Calculated properties

Q: What does HSE06 give for an O vacancy with added 2 H near the interface of Hf0.5Zr0.5O2/SiO2 on Si(001) (0.1 Å into the amorphous SiO2 from interface 2, the first interface of SiO2 with Hf0.5Zr0.5O2) (remark: one site in one model; not checked against measurements)?
A: The binding energy (positive if bound) relative to 2 separate atoms of interstitial H 2.1 Å into the amorphous SiO2 (Fermi level at the VBM of Si) is 0.41 eV, the binding energy (positive if bound) relative to 2 separate atoms of interstitial H 2.1 Å into the amorphous SiO2 (Fermi level at mid-gap of Si) is 0.84 eV and the binding energy (positive if bound) relative to 2 separate atoms of interstitial H 2.1 Å into the amorphous SiO2 (Fermi level at the CBM of Si) is 0.59 eV.